Calculated properties

## α-quartz silica, defect pair of P at the Si position and Zr at the Si position, minimum-energy configuration at every charge state
HSE06 results
remark: not checked against measurements
change in formation energy at a hydrostatic volume change of -1.5% (charge +1, Fermi level at the valence band top): 42 meV
change in formation energy at a hydrostatic volume change of +1.5% (charge +1, Fermi level at the valence band top): -35 meV
change in formation energy at -2% biaxial strain in the (001) plane (charge +1, Fermi level at the valence band top): 96 meV
change in formation energy at +2% biaxial strain in the (001) plane (charge +1, Fermi level at the valence band top): -66 meV
change in formation energy at -1% strain under uniaxial stress along [100] in the most favourable orientation (charge +1, Fermi level at the valence band top): -44 meV
change in formation energy at +1% strain under uniaxial stress along [100] in the most favourable orientation (charge +1, Fermi level at the valence band top): -47 meV

## rutile-phase TiO2 containing 1 V in place of Ti and 1 N in place of O per 16 formula units, lowest in energy of the arrangements tried, relaxed to σij = 0, Cm space group, indexed on the ideal rutile cell with a ≤ b
r2SCAN+rVV10 results
remark: not checked against measurements; undoped rutile TiO2 comes out much too soft; includes local shifts around the defects
mean polar displacement of Ti along a: 0.007 Å
mean polar displacement of Ti along b: 0.007 Å
mean polar displacement of Ti along c: 0.039 Å

## amorphous phase of In-Ga-Zn-O with 1:4:1 cation stoichiometry, In atom (bonded to 6 O; 2.80 Å from the defect) at interstitial H (charge +1; as a hydroxyl; nearest metals Ga at 2.3 Å, Zn at 2.3 Å, Ga at 2.4 Å, Ga at 2.5 Å and In at 2.8 Å)
HSE06 on r2SCAN geometries results
remark: such values missed their lab check, which had only other elements; a learned potential made the glass; the sign means little, as η is near 1
quadrupole coupling C_Q of ¹¹⁵In: 202 MHz

## monoclinic zirconia, defect pair of Ga at the Zr position and Si at the Zr position, charge 0, spin 1/2, about C1 symmetry, nucleus: O with 1 Si at 1.64 Å, 1 Ga at 2.04 Å and 1 Zr at 2.19 Å, 4.25 Å from the atom with the most spin
PBEsol on HSE06 geometries results
remark: a lower, rearranged state exists
isotropic ¹⁷O hyperfine coupling a: -3.29 MHz
axial ¹⁷O hyperfine coupling b (A∥ = a + 2b): -5.61 MHz
quadrupole coupling eQVzz/h of ¹⁷O: 2.98 MHz
net spin on the atom (in its Voronoi cell): 0.034 electrons

## the reaction CoH(PF3)4* + H* → Co(PF3)4* + H2* on Co/Si-terminated CoSi2(110)
RPBE//rev-vdW-DF2 results
remark: the top lies below the separated reactants or products
activation barrier from the separately adsorbed reactants: 0.83 eV

## CH2OH* → CH2* + OH* on the Mo/Si-terminated tetragonal MoSi2(110) surface
RPBE//rev-vdW-DF2 results
activation barrier from the adsorbed reactant: 0.47 eV

## SiH3Cl on Si-terminated Mo3Si(110) with a preadsorbed CO density of 3.0 × 10¹⁴ cm⁻², periodic surface cell of 1.35 square nanometres
rev-vdW-DF2 results
shortest bond from adsorbate Si to surface Mo: 2.61 Å
shortest bond from adsorbate Si to surface Si: 2.74 Å
shortest bond from adsorbate H to surface Mo: 1.82 Å
longest Si-H bond length within the adsorbate: 1.71 Å
Si-Cl bond length within the adsorbate: 2.12 Å

## clean (110) surface of In0.5Ga0.5As, C atom (bonded to 3 H and C; one of 2 alike) of intact adsorbed iPrOH, adsorbed at a surface density of 0.69 × 10¹⁴ per cm²
r2SCAN+rVV10 results
remark: the alloy is an ordered stand-in
bond length C-H: 1.09 Å
bond length C-C: 1.51 Å
height above the adsorbate-free surface's top heavy atom: 3.0 Å

## 3C-silicon carbide (F-43m), Ag at the Si position, 3C polytype, charge 0, spin 3/2, about Td symmetry, nucleus: Si with 4 C at 1.89 Å, 4.36 Å from the atom with the most spin, mean of 6 alike
DD-PBE0 on HSE06 geometries results
remark: the isotropic part lacks core polarization
isotropic ²⁹Si hyperfine coupling a: 0.47 MHz
axial ²⁹Si hyperfine coupling b (A∥ = a + 2b): -0.11 MHz

## thermal ALD of IrSi on Si-terminated IrSi(011) (axes b < a < c) from Ir(Me-amd)(CO)2, then SiCl4, then H2, doses: 10 Pa for 2 s then 100 Pa for 10 s then 100 Pa for 10 s, with 5 s purges, Me-amd: N,N'-dimethylacetamidinate
a mean-field microkinetic model on optB88-vdW//rev-vdW-DF2 (worse than guessing on published processes) results
remark: this model missed its lab check; growth from the precursor alone may be false; the precursor already loosens a ligand as it lands; the model has no sink for the precursor's carbon, so any that stays limits growth; self-limited growth, off the film's composition, with solid C favoured; growth that counts as self-limited may still rise with the dose
net Si growth per cycle (200 °C): 0.00 atoms/nm²

## titanium nitride (TiN) (Fm-3m), pulled along [111] under a steady isostatic pressure of 8 GPa, otherwise free to deform, stress and strain zeroed after pressurization
r2SCAN results
remark: past the first instability in r2SCAN
strain enthalpy (at 17.5% tensile strain): 371.8 meV/atom

## a-HfO2 on monolayer WS2, O dangling bond (backed by three Hf) (charge +1; 1.5 Å into the amorphous HfO2 from the interface; nearest its centre are O at 0.0 Å, O at 1.5 Å and Hf at 2.2 Å) in a stack
PBEsol on HSE06+D3(BJ) geometries results
remark: atoms' shifts narrowly missed their lab check; one small model of the interface; the defect has rebonded away from its first site
initial-state O 1s binding-energy shift caused by the defect (one atom 3.6 Å from the defect's centre): 0.33 eV
initial-state O 1s binding-energy shift caused by the defect (one atom 3.7 Å from the defect's centre): 0.22 eV
initial-state O 1s binding-energy shift caused by the defect (one atom 3.8 Å from the defect's centre): 0.22 eV

## β-Si3N4(0001) with F and NH coverages of 6.0 and 6.0 nm⁻², respectively, ligand transfer F* + SOCl2 → Cl* + SOFCl, which hands Cl to a top Si atom (originally bonded to 3 N and 1 F), in-plane supercell area: 1.50 nm2
ωB97M-V//r2SCAN+rVV10 results
remark: not checked against measurements
adsorption energy before reaction (negative if bound): -0.51 eV
reaction energy (from the separated reactants to the separated products): 0.45 eV
reaction energy (from the separated reactants to the adsorbed products, before desorption): 0.14 eV
desorption energy of the gaseous product: 0.31 eV

## bixbyite indium oxide (Ia-3), defect pair of N at the O position and interstitial H, spin state with total moment 1 μB for defect charge +3 and 0 μB for defect charge +2, metastable form of the defect at charge +2
HISS results
remark: it has rearranged away from the named sites; one charge is never the lowest (negative U); the pair isn't bound at some charges; the host also self-traps holes; such values missed their lab check
vertical emission energy if radiative (hole capture at charge +2): 0.45 eV
vertical photoionization energy (hole release from charge +3): 3.54 eV

## solid Nb(hmds)(CH2tBu)2(C3H9NSi) (CH2tBu has SMILES CC(C)(C)[CH2-], C3H9NSi has SMILES C[Si](C)(C)[N-2]), molecular solid, space group: P-1, formula units per primitive cell: 4, packing: hypothetical, from the Ta analog
r2SCAN-D4//rev-vdW-DF2 results
remark: the same calculation in rev-vdW-DF2 missed its lab check on differences between like compounds
static sublimation energy (no vibrations): 113.2 kJ/mol
sublimation enthalpy at 298 K (estimated as the static energy minus 2RT): 108.2 kJ/mol
D4 dispersion part of the static sublimation energy: 86.9 kJ/mol

## bare (110)-oriented molybdenum surface, N atom (bonded to O and Co, and to 3 Mo of the surface) of intact adsorbed Co(CO)3(NO), adsorbed at a surface density of 0.89 × 10¹⁴ per cm²
RPBE ΔSCF on r2SCAN+rVV10 geometries results
remark: its lab check passed, but had no case like this
core-level N 1s binding energy (from the Fermi level, calibrated to one measured line): 398.97 eV

## hmds⁻-forming DEA pathway of gaseous MoF5(hmds), e⁻ + MoF5(hmds) → MoF5 + hmds⁻, hmds: bis(trimethylsilyl)amido
r2SCAN-D4//ωB97X-D3(BJ) results
remark: not checked against measurements
thermochemical threshold energy at 0 K: 0.22 eV

## Si(100)-(2×1), with one H on each dimer atom, band of the skeletal bend at CH bonded to two C (the higher in wavenumber of 2 such; one mode per cell) at the reacting site after the step Si-H* + CoCp2 → Si-C5H5* + CoH(C5H5), 1.2 nm² cell
r2SCAN+rVV10 results
remark: not checked against measurements; the product may have lower forms
infrared intensity (per cell, field normal to the surface): 0.2 km/mol

## gas-phase WH(O)2Cl···BH3 adduct formed prior to ligand exchange to WH2(O)2 and BH2Cl, spin multiplicity 1
PBE0-D3(BJ)//ωB97X-D3(BJ) results
remark: not checked against measurements
enthalpy at 298 K relative to the separated reactants: -150.7 kJ/mol

## (0001)-oriented wurtzite-phase ZnO, surface-hydroxylated to 5.6 bridging OH groups/nm², surface Zn atom (bonded to 3 O; 1.4 Å below the adsorbate-free surface's top heavy atom) beside reacted SiH3(NiPr2) (split into C6H16NSi (on O) and H (on Zn)), adsorbed at a surface density of 0.92 × 10¹⁴ per cm²
r2SCAN+rVV10 results
remark: the slab has an unscreened polarization field; other products may be lower
shortest bond length Zn-O: 1.93 Å
longest bond length Zn-O: 1.96 Å

## InAs (111)B (clean, 2x2 reconstruction), reaction PH3(g) → PH2* + H* (dissociative adsorption) at two atoms of one trimer (bare As and bare As), 1.92 nm² simulation cell
transition-state theory on HSE06-D3(BJ)//r2SCAN+rVV10 results
remark: r2SCAN+rVV10 missed its lab check on barriers
log10 of the rate of crossing the barrier in s⁻¹ (from the gas at 1 Torr, per free site, 400 °C): -10.8
log10 of the rate of crossing the barrier in s⁻¹ (from the gas at 1 Torr, per free site, 550 °C): -8.1
log10 of the rate of crossing the barrier in s⁻¹ (from the gas at 1 Torr, per free site, 700 °C): -6.2
log10 of the rate constant of crossing the barrier in s⁻¹ (from the adsorbed state, 400 °C): -4.8
log10 of the rate constant of crossing the barrier in s⁻¹ (from the adsorbed state, 550 °C): -1.6
log10 of the rate constant of crossing the barrier in s⁻¹ (from the adsorbed state, 700 °C): 0.5

## copper(I) iodide (CuI) (F-43m), under uniaxial tension along [110], all other stress components relaxed
r2SCAN results
strain energy (at 15% tensile strain): 64.9 meV/atom

## 2H-tungsten diselenide, W vacancy defect, spin state with total moment 2 μB for defect charge 0 and 3 μB for defect charge -1, metastable form of the defect at charge 0
DD-r2SCAN results
remark: the spin is unsure; the carrier changes its orbital on the way; from an extrapolated curve; such barriers missed their lab check, and real ones can be far lower
classical capture barrier from the configuration-coordinate curves (hole capture at charge -1): 0.62 eV

## hydroxylated m-HfO2(-111) (2.3 terminal OH nm⁻², 2.3 bridging OH nm⁻²), reaction O-H* + Sb(NMe2)3 → O-Sb(NMe2)2* + HNMe2 (first ligand exchange), 1.31 nm² simulation cell
transition-state theory on ωB97M-V//r2SCAN+rVV10 results
remark: r2SCAN+rVV10 missed its lab check on barriers; the barrier may be largely the molecule's release from another site
log10 of the rate constant of crossing the barrier in s⁻¹ (from the adsorbed state, 100 °C): 7.7
log10 of the rate constant of crossing the barrier in s⁻¹ (from the adsorbed state, 200 °C): 8.8
log10 of the rate constant of crossing the barrier in s⁻¹ (from the adsorbed state, 300 °C): 9.5
log10 of the rate constant of crossing the barrier in s⁻¹ (from the adsorbed state, 400 °C): 10.0

## tetragonal (P42/nmc) ZrO2 with K on 6.25% of the cation sites and compensating vacancies on 4.69% of the O sites, stress-free, one quasi-random Zr30K2O61 cell
r2SCAN+rVV10 results
remark: the tetragonal cell is distorted, and is tetragonal only on average; nearer to cubic than to tetragonal
effective coordination number of K: 6.8
mean bond length of K: 2.595 Å
effective coordination number of Zr: 6.6
mean bond length of Zr: 2.145 Å
effective coordination number of O: 3.4
mean bond length of O: 2.150 Å

## amorphous phase of In-Ga-Zn-O with 10:1:1 cation stoichiometry, O atom (bonded to 1 In and 2 Ga; 2.76 Å from the defect) at an O vacancy holding two H (charge +2; as one H on metal and a hydroxyl; the missing O was bonded to 2 Ga and 1 Zn; nearest metals Ga at 1.8 Å, Zn at 1.9 Å, Ga at 2.8 Å, Ga at 3.2 Å and In at 3.5 Å)
r2SCAN results
remark: not checked against measurements; a learned potential made the glass; without the cell's charged background, about 0.2 eV higher per unit of positive charge; with the core hole its sign may differ
initial-state O 1s binding-energy shift (relative to its element's mean in the defect-free film): -0.14 eV
initial-state O 1s binding-energy shift (relative to the same atom without the defect): -0.09 eV

## surface reaction Al(C2H5)F2_ads → AlF2_ads + C2H5_ads on NiAl(100), Al termination
rev-vdW-DF2 results
remark: this method missed its lab check
activation barrier from the adsorbed reactant: 0.50 eV
energy of the transition state relative to the gas-phase reactant: -2.06 eV

## bare (0001)-oriented cobalt surface, N atom (in C6H18N3Ti; bonded to 2 C and Ti; one of 2 alike) of the adsorbed product of the step Ti(NMe2)4 → Ti(NMe2)3* + NMe2*, adsorbed at a surface density of 1.19 × 10¹⁴ per cm²
r2SCAN+rVV10 results
remark: the product may have lower forms
bond length N-C: 1.45 Å
bond length N-Ti: 1.93 Å
height above the adsorbate-free surface's top heavy atom: 3.5 Å

## an extra Rh atom in organosilicate glass (SiCOH) with CH2 as a quarter of its bridges, charge 0, mean over cells
HSE06 on r2SCAN geometries results
remark: not checked against measurements; the glass is a bond-switching model
barrier to migrate 10 Å from its lowest site: 1.11 eV

## near-interfacial V_O defect with one N atom added, a-Al2O3 on a-InGaZnO4, at a depth of 0.2 Å in amorphous InGaZnO4 from interface 1
r2SCAN results
remark: one site in one model; a metastable level in HSE06; the glass itself may hold the carrier; the defect moves or rebonds away from this site; includes a wider rearrangement of the stack; the same calculation in HSE06 missed its lab check
transition level above valence band of amorphous InGaZnO4 (+3/+2): 0.74 eV

## ZrCl4* + AlCl3* → AlCl4* + ZrCl3* on the Al-terminated D023 ZrAl3(110) surface
RPBE//rev-vdW-DF2 results
remark: this method puts whole depositions too far uphill
reaction energy (each species adsorbed separately): 0.93 eV

## an O vacancy with added F near the interface of SiO2 on the polar faces of Al0.25Ga0.75N, 1.0 Å into the amorphous SiO2 from interface 1, the metal face, (0001), of Al0.25Ga0.75N against SiO2
HISS results
remark: one site in one model; includes a wider rearrangement of the stack; not checked against measurements
passivation reaction energy (negative if exothermic) exchanging atoms with F2 molecules (Fermi level at mid-gap of Al0.25Ga0.75N): -5.98 eV
passivation reaction energy (negative if exothermic) from HF, releasing 1/2 H2 (Fermi level at mid-gap of Al0.25Ga0.75N): -2.93 eV